{"compound": "gaseous Ru(CO)3(N2)⁺", "system": "cation of: tricarbonyl(dinitrogen)ruthenium", "method": "ωB97M-V//ωB97X-D3(BJ)", "ground-state multiplicity": 2}
{"compound": "gaseous RuF6", "system": "name: ruthenium hexafluoride", "method": "ωB97M-V//ωB97X-D3(BJ)", "ground-state multiplicity": 3}